Q: What does PET-OMAD-S (machine-learned potential) give for the (110) surface of Hf2ReZn (Fm-3m) (4.6 Å film)?
A: The surface energy σ is 1.88 J m-2.

Q: What does DFT (PBEsol) give for the (11-20) surface of wurtzite CdS (P63mc) (6.3 Å film) (remark: doubtful: it includes the strain energy of another functional's geometry)?
A: The surface energy σ is 0.45 J m-2.

Task: estimate the PET-OMAD-S (machine-learned potential) result for rocksalt cadmium oxide(110) (10.0 Å film).
Answer: surface energy σ 1.33 J m-2
In experiments on CdO (Fm-3m), the mean surface energy is 0.5 J/m² (rough surface enthalpy from heat of dissolution of powder, heat of solution calorimetry).

Task: estimate the DFT (PBEsol) result for NbAsP(100) (C2/m) (8.0 Å film) (remark: doubtful: it includes the strain energy of another functional's geometry).
Answer: surface energy σ 1.63 J m-2

Q: What does PET-OMAD-S (machine-learned potential) give for lithium zinc antimonide(11-20) (P63mc) (6.5 Å film)?
A: The surface energy σ is 0.51 J m-2.

Task: estimate the DFT (PBEsol) result for silver aluminum sulfide(11-20) (P3m1) (15.7 Å film).
Answer: surface energy σ 0.42 J m-2

Task: estimate the DFT (LDA) result for Ti2CSi(100) (Imm2) (4.4 Å film) (remark: doubtful: it includes the strain energy of another functional's geometry).
Answer: surface energy σ 2.59 J m-2

Task: estimate the DFT (PBE) result for In2CTe(11-20) (R3m) (6.0 Å film).
Answer: surface energy σ 0.52 J m-2

Q: What does DFT (PBEsol) give for MoTa2CN2(010) (Amm2) (9.1 Å film)?
A: The surface energy σ is 3.67 J m-2.

Q: What does DFT (LDA) give for Al2GeSiO7(010) (Cm) (3.9 Å film) (remark: doubtful: it includes the strain energy of another functional's geometry)?
A: The surface energy σ is 2.45 J m-2.

Q: What does DFT (PBEsol) give for the (11-20) surface of InGaAsSb (P3m1) (8.6 Å film)?
A: The surface energy σ is 0.32 J m-2.

Task: estimate the DFT (PBE) result for ordered CdS0.6Se0.4(11-20) (R3m) (8.4 Å film) (remark: doubtful: it includes the strain energy of another functional's geometry).
Answer: surface energy σ 0.30 J m-2